Computed values

We ran r2SCAN on decohesion at a (111) layer of interstitial helium atoms in copper (space group Fm-3m) (4.52 He per nm² or 1 per 4 primitive cells of the plane, neutral cell, cut between atomic planes 2.06 Å apart) (remark: not checked against measurements; the guests' form in the crystal is probably only metastable) and found that its rigid ΔW<sub>sep</sub> per He atom (doped minus pure crystal) is -2.35 eV, its critical cleavage stress σ<sub>c</sub> for rigid separation is 8.49 GPa and its change in peak cohesive stress (σ<sub>max</sub> − σ<sub>max</sub>,pure)/σ<sub>max</sub>,pure is -61.9 %.

When thermal ALD of NiSi<sub>2</sub> on Si-terminated NiSi<sub>2</sub>(111) using Ni(PF<sub>3</sub>)<sub>4</sub>, SiH<sub>4</sub> and H<sub>2</sub> in sequence (doses: 10 Pa for 2 s then 100 Pa for 10 s then 100 Pa for 10 s, with 5 s purges) is calculated with a mean-field microkinetic model on RPBE//rev-vdW-DF2 (worse than guessing on published processes) (remark: this model missed its lab check; no growth of NiSi2; that may be false, as this functional puts deposition too far uphill), the net growth per cycle (GPC) of Ni at 400 °C is 0.00 atoms/nm² and the net growth per cycle (GPC) of Si at 400 °C is 0.00 atoms/nm².